crystal	space group	case	functional	remark	slope of the formation energy with tensile biaxial strain in the (001) plane (charge +2, Fermi level at the valence band top) [meV/%]	slope of the formation energy with tensile strain under uniaxial stress along [100] (charge +2, Fermi level at the valence band top) [meV/%]
monoclinic HfO2	P21/c	In on Hf's site next to a vacancy of O, in its lowest form at each charge	DFT-HSE06	the supercell may bias an open shell's anisotropy; not checked against measurements	-17	3